Computed values

zero-bias MIM junction of FE Hf<sub>0.5</sub>Zr<sub>0.5</sub>O<sub>2</sub>(001) (Pca2_1) with W(110) on both sides, 8 cation planes thick, ordered alloy, bcc W strained to fit the film, abrupt single-domain model, polarization counted from cubic fluorite, with Mo in place of the metal of the electrode's first plane at its top interface, at the top electrode by LDA on r²SCAN+rVV10 geometries (remark: the same calculation in r2SCAN+rVV10 missed its lab check; includes any change in the interface's bonding) => change in electron Schottky barrier height on polarization reversal (P away from minus toward the electrode) 0.00 eV
(0001)-oriented wurtzite Al<sub>0.67</sub>Sc<sub>0.33</sub>N between short-circuited titanium-terminated TiN(111) electrodes, 8 cation planes thick, ordered alloy with zigzag chains of the rarer cation, rock-salt TiN strained to fit the film, abrupt single-domain model, with Ta in place of the metal of the electrode's first plane at its top interface, at the top electrode by TASK on r²SCAN+rVV10 geometries (remark: the same calculation in r2SCAN+rVV10 missed its lab check; the electrode is strained by up to 5.6%; an electrode reconstructed; includes any change in the interface's bonding) => change in electron Schottky barrier height on polarization reversal (P away from minus toward the electrode) -0.87 eV